{"compound": "Ni3Sb", "space_group": "Pm-3m", "method": "RPA@PBEsol", "remark": "doubtful: it includes the strain energy of another functional's geometry", "formation energy from the elements [eV atom⁻¹]": -0.14, "lab value": "Ni3Sb (δ, Pmmn): formation enthalpy -75.3 kJ/mol"}
{"compound": "Pt4I3Br5", "space_group": "P1", "method": "PET-OMat-S (machine-learned potential)", "formation energy from the elements [eV atom⁻¹]": -0.34}
{"compound": "Cu1 La1 Sn1", "space_group": "F4̄3m", "method": "OFR2", "formation energy from the elements [eV atom⁻¹]": -0.65}
{"compound": "Br1 H1 Tl1", "space_group": "Immm", "method": "GAM", "lowest optical phonon frequency at Γ (imaginary shown as negative) [cm⁻¹]": 21.28, "average high-frequency dielectric constant": 3.535, "long-wavelength index of refraction (isotropic average)": 1.880}